W2CoRuCu3Ni in C2/m | DFT-r2SCAN | average distance d_avg from Ru to the 12 nearest atoms: 2.622 angstrom | average distance d_avg from Co to the 12 nearest atoms: 2.622 angstrom
Rh4Co6NiRu in P-1 | DFT-PBEsol | average distance d_avg from Ru to the 12 nearest atoms: 2.600 angstrom
Co8Fe3Ru3Ni2 in Fmm2 | DFT-PBEsol | average distance d_avg from Ru to the 12 nearest atoms: 2.489 angstrom
Ru3PtZn in C2/c | DFT-r2SCAN | average distance d_avg from Ru to the 12 nearest atoms: 2.695 angstrom
Ru3RhCo5 in Fmm2 | DFT-r2SCAN | average distance d_avg from Ru to the 12 nearest atoms: 2.603 angstrom
W4RuIr3 in Fmm2 | DFT-r2SCAN | average distance d_avg from Ru to the 12 nearest atoms: 2.765 angstrom
NiCu3Ru5 in Imm2 | DFT-r2SCAN | average distance d_avg from Ru to the 12 nearest atoms: 2.616 angstrom
PtCo2Ru2Al5 in C2/m | DFT-r2SCAN | average distance d_avg from Ru to the 12 nearest atoms: 2.638 angstrom
CoNi2RuCu3 in Imm2 | DFT-r2SCAN | average distance d_avg from Ru to the 12 nearest atoms: 2.589 angstrom